Calculated properties

Si$_{0.5}$Ge$_{0.5}$(100)-(2×1) with one H per dimer atom, etch step (*Ge)2(*SiH)GeH + H2O(g) → (*Ge)(*SiH)GeH(OH) + *GeH (H2O breaking the Ge-Ge back bond), lateral cell area of 1.22 nm²
functional: r²SCAN+rVV10
remark: one random arrangement of the alloy
interatomic Ge-O distance in the activated complex (bond made by the reaction): 1.93 Å
interatomic Ge-H distance in the activated complex (bond made by the reaction): 1.84 Å
oxygen-hydrogen distance in the transition-state geometry, for the bond that breaks: 1.18 Å
Ge-Ge interatomic distance at the saddle point, a bond the reaction breaks: 3.48 Å
lower-bound estimate of the imaginary harmonic frequency at the transition state: 654 cm⁻¹

(111) surface of silicon with one H atop every top-layer Si atom, etch step (*Si)Ge(OH)3 + H2O(g) → *SiH + Ge(OH)4(g) (H2O breaking the last Ge-Si back bond), lateral cell area of 1.15 nm²
functional: r²SCAN+rVV10
interatomic Ge-O distance in the activated complex (bond made by the reaction): 1.93 Å
interatomic Si-H distance in the activated complex (bond made by the reaction): 2.15 Å
oxygen-hydrogen distance in the transition-state geometry, for the bond that breaks: 1.04 Å
germanium-silicon distance in the transition-state geometry, for the bond that breaks: 3.35 Å
lower-bound estimate of the imaginary harmonic frequency at the transition state: 143 cm⁻¹